* rhombohedral CaCdFe$_4$O$_8$ (space group R3m, No. 160): PBE+U net magnetic moment μ 0.71 Bohr magnetons per atom
* Pd2MnPt3Ni2 (space group Cmmm): DFT-LDA net magnetic moment μ 0.63 Bohr magnetons per atom
* Fe4V2O9 (space group P21/c): PBE+U net magnetic moment μ 0.00 Bohr magnetons per atom
* trigonal VMoSSeTe$_2$ (space group P3m1, No. 156), at 0.5 GPa: PBE+D3(BJ) net magnetic moment μ 0.13 Bohr magnetons per atom
* hexagonal Ru$_6$GaSn (space group P$\bar{6}$m2, No. 187): revPBE net magnetic moment μ 0.25 Bohr magnetons per atom
* orthorhombic NaNiMnO$_4$ (space group Imma, No. 74): r²SCAN net magnetic moment μ 0.57 Bohr magnetons per atom
* MoReS4 (space group P-6m2): vdW-DF net magnetic moment μ 0.08 Bohr magnetons per atom
* Na2Ti2Sb2O (space group I4/mmm), +2.4% biaxial strain in the (110) plane: DFT-LDA net magnetic moment μ 0.00 Bohr magnetons per atom
* triclinic CoFe (space group P$\bar{1}$, No. 2): GGA-PBE net magnetic moment μ 2.17 Bohr magnetons per atom; vs lab value: CoFe (Pm-3m): saturation moment per atom 2.5 μB (0 K)
* monoclinic K$_3$LiVO$_4$ (space group C2/c, No. 15): r²SCAN net magnetic moment μ 0.11 Bohr magnetons per atom
* tetragonal FeCo$_7$ (space group P4/mmm, No. 123), -1.5% uniaxial strain along [100]: r²SCAN net magnetic moment μ 1.91 Bohr magnetons per atom
* Bi₂RuScO₆ (space group R3, no. 146): WC net magnetic moment μ 0.10 Bohr magnetons per atom
* hexagonal CoCu (space group P$\bar{6}$m2, No. 187): GGA-PBEsol net magnetic moment μ 0.78 Bohr magnetons per atom
* MnCoNi2 (space group Pmmm), -3.6% uniaxial strain along [100]: revPBE net magnetic moment μ 0.00 Bohr magnetons per atom
* orthorhombic CaMnAsBr (space group Pmm2, No. 25): GGA-PBEsol (remark: not the ground state) net magnetic moment μ 1.22 Bohr magnetons per atom
* Mn3CoN (space group R3m): DFT-LDA net magnetic moment μ 0.00 Bohr magnetons per atom
* rhombohedral Lu$_2$FeAl$_3$ (space group R$\bar{3}$m, No. 166): GGA-PBE net magnetic moment μ 0.32 Bohr magnetons per atom
* cubic FeNi$_3$ (space group Pm$\bar{3}$m, No. 221), on the lattice of FePd3: optB88-vdW net magnetic moment μ 1.27 Bohr magnetons per atom; vs lab value: unstrained Fe0.25Ni0.75 (alloy, Fm-3m): saturation moment per atom 1.15 μB (single crystal, 300 K, disordered, volume magnetization)
* orthorhombic VNF (space group Cmmm, No. 65), on the lattice of NbNF: GGA-PBE net magnetic moment μ 0.33 Bohr magnetons per atom
* cubic perovskite TlMnF$_3$: GGA-PBEsol net magnetic moment μ 0.00 Bohr magnetons per atom
* rhombohedral Mn$_3$Fe$_2$O$_5$ (space group R$\bar{3}$m, No. 166): PBE+U net magnetic moment μ 2.30 Bohr magnetons per atom
* rhombohedral VCr$_2$AlO$_6$ (space group R3, No. 146), +2% biaxial strain in the (0001) plane, other dimensions held: r²SCAN+rVV10 (remark: not the ground state) net magnetic moment μ 0.80 Bohr magnetons per atom
* orthorhombic FePtNi$_2$ (space group Pmmm, No. 47): WC net magnetic moment μ 1.08 Bohr magnetons per atom
* AuCrTe2 (space group P-3m1): DFT-LDA net magnetic moment μ 0.00 Bohr magnetons per atom